Calculated properties

Compound & Symmetry & System & Functional & Result \\
\hline
SnCaN2 & No. 129 & in the unit cell of CaZrN2 & MGGAC & energy at which optical absorption first reaches 10 per micrometre 3.053 eV; 589 nm reflectivity 19.34 %; refractive index n (λ = 589 nm) 2.563; extinction coefficient k at 589 nm 0.118; refractive index n (λ = 193 nm) 2.180; extinction coefficient k at 193 nm 1.371 \\
GaAlNp & No. 191 & P6/mmm chemical order, 20% hetero-pairs & LDA & N(E) within ~0.4 eV of EF 1.679 states/eV per atom; spin polarization near EF 20.99 %; maximum local spin moment 3.397 μ_B \\
Ga2AlAs3 & F222 & on the lattice of Ga2AlSb3 & HSE06 & N(E) within ~0.2 eV of EF 0.333 states/eV per atom \\
W7Ti2 & No. 164 & uniaxially strained by +2.4% along [1-100] & MACE-MPA-0 (machine-learned potential) & energy relative to the unstrained structure 8.191 meV/atom; uniaxial stress (tension positive) 6.678 GPa \\
VNbLi2S4 & No. 187 & - & r2SCAN-L & conduction-band effective mass 1.00 m0 \\
Al4GaFe7 & No. 164 & - & PBEsol & cell volume per atom 12 Å³/atom \\
In3Mg2 & No. 166 & - & PBEsol & N(E) within ~0.2 eV of EF 0.368 states/eV per atom \\
SnCdTeSe & P4/mmm & - & CHGNet 0.3.0 (machine-learned potential) & cell volume per atom 29 Å³/atom \\